First-principles data

Nb2Mo4Co7 (R3m); DFT-PBEsol; DOS within ~0.4 eV of EF: 1.219 states/eV per atom; spin polarization near EF: -2.47 %; maximum spin magnetic moment on a single atom: 0.618 Bohr magnetons
HfTi5N6 (P-1), +2.4% biaxial strain in the (100) plane; DFT-PBE (remark: doubtful: it relaxed to a cell whose proportions differ from the given one's by over 8%); DOS within ~0.4 eV of EF: 0.422 states/eV per atom; strain-induced change in total energy: 19.74 meV atom⁻¹; average in-plane stress (tensile positive): 12.35 GPa